bare Cu(111) surface, surface Cu atom (bonded to 9 Cu, and to Ru of the adsorbate; level with the adsorbate-free surface's top heavy atom) beside the adsorbed product of the step RuO4 → RuO3* + O*, coverage 1.14 × 10¹⁴ cm⁻² by RPBE ΔSCF on r2SCAN+rVV10 geometries (remark: its lab check passed, but had no case like this; the product may have lower forms) => Cu 2p3/2 core-electron binding energy (CEBE) from EF on a scale anchored to one measured line 932.70 eV, ΔBE(Cu 2p3/2) vs. the substrate peak -0.11 eV